Calculated properties

amorphous In-Ga oxide (In:Ga = 2:1), In atom (bonded to 5 O; to 6 O without the defect; 3.96 Å from the defect) at an O vacancy (charge +2; the missing O was bonded to 2 In and 1 Ga; nearest metals In at 2.2 Å, In at 2.2 Å, Ga at 2.9 Å, In at 3.1 Å and Ga at 3.2 Å) by HSE06 on r²SCAN geometries (remark: such values missed their lab check, which had only other elements; a learned potential made the glass) => quadrupole coupling constant C_Q of ¹¹⁵In 260 MHz
amorphous oxide with a metal composition of In:Ga:Zn = 10:1:1, In atom (bonded to 5 O; to 6 O without the defect; 2.86 Å from the defect) at an O vacancy (charge 0; the missing O was bonded to 3 In and 1 Ga; nearest metals Ga at 1.7 Å, In at 1.9 Å, In at 2.4 Å, In at 2.9 Å and In at 3.5 Å) by LAK on r²SCAN geometries (remark: such values missed their lab check, which had only other elements; a learned potential made the glass) => quadrupole coupling constant C_Q of ¹¹⁵In 277 MHz
amorphous In-Ga oxide (In:Ga = 3:1), In atom (bonded to 6 O; to 5 O without the defect; 3.23 Å from the defect) at interstitial H (charge -1; as a hydroxyl; nearest metals In at 2.5 Å, In at 2.5 Å, In at 2.6 Å, In at 2.8 Å and In at 3.2 Å) by HSE06 on r²SCAN geometries (remark: such values missed their lab check, which had only other elements; a learned potential made the glass; metals trap two of the electrons, and in HSE06 such forms are almost never as stable as charge +1; includes a lasting rearrangement of the glass) => quadrupole coupling constant C_Q of ¹¹⁵In -163 MHz
amorphous In-Zn oxide (In:Zn = 2:1), In atom (bonded to 5 O; 2.48 Å from the defect) at an O vacancy holding one H (charge -1; as H on metal; the missing O was bonded to 2 In and 2 Zn; nearest metals Zn at 2.1 Å, Zn at 2.2 Å, In at 2.5 Å, In at 2.5 Å and In at 3.2 Å) by r2SCAN (remark: such values missed their lab check, which had only other elements; a learned potential made the glass; the structure isn't a minimum in HSE06; it may ionize in a larger cell; metals trap two of the electrons, and in HSE06 such forms are almost never as stable as charge +1; includes a lasting rearrangement of the glass) => quadrupole coupling constant C_Q of ¹¹⁵In 400 MHz, EFG asymmetry parameter η 0.88
amorphous In-Ga-Zn oxide (In:Ga:Zn = 3:2:1), In atom (bonded to 6 O at 2.08 to 2.28 Å), defect-free, quenched sample 8 by LAK on r²SCAN geometries (remark: such values missed their lab check, which had only other elements; a learned potential made the glass) => quadrupole coupling constant C_Q of ¹¹⁵In 198 MHz
amorphous indium zinc oxide with an atomic In:Zn ratio of 1:3, In atom (bonded to 4 O; 3.51 Å from the defect) at two interstitial H from a split H2 (charge 0; as one H on metal and a hydroxyl; the metals nearest to either H are Zn at 1.6 Å, Zn at 2.3 Å, Zn at 2.4 Å, Zn at 2.4 Å and Zn at 2.6 Å) by r2SCAN (remark: such values missed their lab check, which had only other elements; a learned potential made the glass; the sign means little, as η is near 1) => quadrupole coupling constant C_Q of ¹¹⁵In 191 MHz, EFG asymmetry parameter η 0.92
amorphous indium gallium oxide with an atomic In:Ga ratio of 1:2, In atom (bonded to 6 O; 2.66 Å from the defect) at interstitial H (charge -1; as a hydroxyl; nearest metals Ga at 2.5 Å, In at 2.7 Å, Ga at 3.1 Å, In at 3.2 Å and Ga at 3.2 Å) by HSE06 on r²SCAN geometries (remark: such values missed their lab check, which had only other elements; a learned potential made the glass; the structure isn't a minimum in HSE06; metals trap two of the electrons, and in HSE06 such forms are almost never as stable as charge +1; includes a lasting rearrangement of the glass) => quadrupole coupling constant C_Q of ¹¹⁵In -206 MHz
amorphous oxide with a metal composition of In:Ga:Zn = 5:1:3, In atom (bonded to 6 O; 3.49 Å from the defect) at an O vacancy holding one H (charge +1; as H on metal; the missing O was bonded to 1 In, 1 Ga and 1 Zn; nearest metals Ga at 1.7 Å, Zn at 1.8 Å, In at 2.3 Å, Zn at 3.4 Å and In at 3.5 Å) by r2SCAN (remark: such values missed their lab check, which had only other elements; a learned potential made the glass) => quadrupole coupling constant C_Q of ¹¹⁵In -137 MHz, EFG asymmetry parameter η 0.69
amorphous oxide with a metal composition of In:Ga:Zn = 3:1:1, In atom (bonded to 5 O and 1 H; to 6 O without the defect; 2.33 Å from the defect) at an O vacancy holding one H (charge +1; as H on metal; the missing O was bonded to 4 In; nearest metals In at 2.1 Å, In at 2.3 Å, In at 2.3 Å, In at 2.5 Å and In at 3.1 Å) by HSE06 on r²SCAN geometries (remark: such values missed their lab check, which had only other elements; a learned potential made the glass) => quadrupole coupling constant C_Q of ¹¹⁵In -248 MHz
amorphous oxide with a metal composition of In:Ga:Zn = 5:1:6, In atom (bonded to 5 O; 2.76 Å from the defect) at an O vacancy holding two H (charge +2; as one H on metal and a hydroxyl; the missing O was bonded to 1 In and 2 Zn; nearest metals Zn at 1.9 Å, Zn at 2.0 Å, In at 2.2 Å, Zn at 2.7 Å and Zn at 3.1 Å) by LAK on r²SCAN geometries (remark: such values missed their lab check, which had only other elements; a learned potential made the glass) => quadrupole coupling constant C_Q of ¹¹⁵In -170 MHz
amorphous oxide with a metal composition of In:Ga:Zn = 4:1:1, In atom (bonded to 6 O at 2.09 to 2.40 Å), defect-free, quenched sample 6 by LAK on r²SCAN geometries (remark: such values missed their lab check, which had only other elements; a learned potential made the glass) => quadrupole coupling constant C_Q of ¹¹⁵In 189 MHz
amorphous In2O3, In atom (neighbours O at 2.08, 2.10, 2.16 and 2.20 Å; H at 1.88 Å; nearest metal In at 3.23 Å; 1.88 Å from the defect) at an O vacancy holding one H (charge +1; as H on metal; the missing O was bonded to 3 In; nearest metals In at 2.1 Å, In at 2.2 Å, In at 2.3 Å, In at 3.1 Å and In at 3.2 Å) by LAK on r²SCAN geometries (remark: such values missed their lab check, which had only other elements; a learned potential made the glass) => quadrupole coupling constant C_Q of ¹¹⁵In 262 MHz, EFG asymmetry parameter η 0.32
amorphous indium zinc oxide with an atomic In:Zn ratio of 5:1, In atom (bonded to 5 O; 3.78 Å from the defect) at an O vacancy holding one H (charge -1; as H on metal; the missing O was bonded to 4 In; nearest metals In at 1.7 Å, In at 2.4 Å, In at 2.4 Å, In at 2.8 Å and Zn at 3.4 Å) by LAK on r²SCAN geometries (remark: such values missed their lab check, which had only other elements; a learned potential made the glass; metals trap two of the electrons, and in HSE06 such forms are almost never as stable as charge +1) => quadrupole coupling constant C_Q of ¹¹⁵In -329 MHz
amorphous indium zinc oxide with an atomic In:Zn ratio of 1:1, In atom (bonded to 4 O; 3.77 Å from the defect) at an O vacancy holding one H (charge -1; as H on metal; the missing O was bonded to 3 In; nearest metals In at 2.1 Å, In at 2.2 Å, In at 2.3 Å, Zn at 3.1 Å and Zn at 3.2 Å) by LAK on r²SCAN geometries (remark: such values missed their lab check, which had only other elements; a learned potential made the glass; it may ionize in a larger cell; metals trap two of the electrons, and in HSE06 such forms are almost never as stable as charge +1) => quadrupole coupling constant C_Q of ¹¹⁵In -313 MHz
amorphous InGaZnO4 of low density (5.53 g/cm³), In atom (bonded to 5 O; 3.87 Å from the defect) at an O vacancy with one H 2.2 Å away (charge -1; as H on metal; the missing O was bonded to 2 In and 1 Ga; the metals nearest to the vacant site are In at 1.4 Å, In at 1.9 Å, Ga at 2.9 Å, Zn at 3.0 Å and Ga at 3.1 Å) by HSE06 on r²SCAN geometries (remark: such values missed their lab check, which had only other elements; a learned potential made the glass; it may ionize in a larger cell; metals trap two of the electrons, and in HSE06 such forms are almost never as stable as charge +1) => quadrupole coupling constant C_Q of ¹¹⁵In -264 MHz
amorphous oxide with a metal composition of In:Ga:Zn = 2:1:2, In atom (bonded to 5 O; 3.87 Å from the defect) at interstitial H (charge +1; as a hydroxyl; nearest metals Ga at 2.4 Å, Zn at 2.4 Å, Ga at 2.9 Å, Zn at 3.0 Å and In at 3.3 Å) by HSE06 on r²SCAN geometries (remark: such values missed their lab check, which had only other elements; a learned potential made the glass) => quadrupole coupling constant C_Q of ¹¹⁵In 226 MHz
amorphous oxide with a metal composition of In:Ga:Zn = 2:1:3, In atom (with a share of the trapped electrons; neighbours O at 2.05, 2.15, 2.39 and 2.60 Å; nearest metal Zn at 2.55 Å; 3.89 Å from the defect) at an O vacancy holding one H (charge -1; as H on metal; the missing O was bonded to 3 In and 1 Zn; nearest metals In at 2.0 Å, Zn at 2.4 Å, In at 2.4 Å, In at 2.5 Å and Zn at 2.9 Å) by r2SCAN (remark: such values missed their lab check, which had only other elements; a learned potential made the glass; metals trap two of the electrons, and in HSE06 such forms are almost never as stable as charge +1; includes a lasting rearrangement of the glass; the sign means little, as η is near 1) => quadrupole coupling constant C_Q of ¹¹⁵In -424 MHz, EFG asymmetry parameter η 0.96
amorphous indium zinc oxide with an atomic In:Zn ratio of 1:2, In atom (bonded to 4 O; to 5 O without the defect; 1.85 Å from the defect) at an O vacancy with one H 2.6 Å away (charge -1; as H on metal; the missing O was bonded to 2 In and 1 Zn; the metals nearest to the vacant site are Zn at 1.7 Å, In at 1.7 Å, In at 1.9 Å, In at 3.2 Å and Zn at 3.7 Å) by LAK on r²SCAN geometries (remark: such values missed their lab check, which had only other elements; a learned potential made the glass; metals trap two of the electrons, and in HSE06 such forms are almost never as stable as charge +1) => quadrupole coupling constant C_Q of ¹¹⁵In -126 MHz
amorphous oxide with a metal composition of In:Ga:Zn = 2:3:1, In atom (bonded to 5 O; to 4 O without the defect; 3.17 Å from the defect) at interstitial H (charge -1; as H on metal; nearest metals Ga at 1.7 Å, Zn at 1.8 Å, Ga at 2.7 Å, Ga at 3.1 Å and In at 3.2 Å) by r2SCAN (remark: such values missed their lab check, which had only other elements; a learned potential made the glass; usually not the lowest form at this charge) => quadrupole coupling constant C_Q of ¹¹⁵In -338 MHz, EFG asymmetry parameter η 0.19
amorphous indium gallium oxide with an atomic In:Ga ratio of 1:1, In atom (bonded to 5 O; 3.53 Å from the defect) at an O vacancy holding two H (charge +2; as one H on metal and a hydroxyl; the missing O was bonded to 3 Ga; nearest metals Ga at 1.9 Å, Ga at 2.0 Å, Ga at 2.4 Å, In at 3.3 Å and Ga at 3.3 Å) by LAK on r²SCAN geometries (remark: such values missed their lab check, which had only other elements; a learned potential made the glass; the sign means little, as η is near 1) => quadrupole coupling constant C_Q of ¹¹⁵In -232 MHz